Computed values

Sc2Rh4ZnAgB (space group I4mm); MACE-MPA-0 (machine-learned potential); B0 147 GPa
Co2SiGe3 (space group Pn-3m); DFT-PBEsol; B0 151 GPa
MgCd3S2Te2 (space group Cm); DFT-PBEsol; B0 48 GPa
MgAg4Al2 (space group R-3m); PET-OMat-S (machine-learned potential); B0 72 GPa